compound & case & theory & remark & log10 of the rate of passage through the TS in s⁻¹ per free site from the gas-phase reactant at 1 Torr and 25 °C & log10 of the rate of passage through the TS in s⁻¹ per free site from the gas-phase reactant at 1 Torr and 250 °C & log10 of the rate of passage through the TS in s⁻¹ per free site from the gas-phase reactant at 1 Torr and 600 °C & base-10 logarithm of the first-order rate constant in s⁻¹ for reaction of the adsorbed reactant at 25 °C & base-10 logarithm of the first-order rate constant in s⁻¹ for reaction of the adsorbed reactant at 250 °C \\
\hline
Cl-Si(111) surface with each top Si atom singly terminated & etch step (*Si)3SiCl + MeOH(g) → (*Si)3Si(OCH3) + HCl(g) (MeOH replacing Cl), periodic slab with a lateral area of 1.15 nm² & transition-state theory on HSE06-D3(BJ)//r2SCAN+rVV10 with a CCSD(T) cluster correction & r2SCAN+rVV10 missed its lab check on barriers & -27.5 & -15.4 & -8.9 & -19.5 & -6.6 \\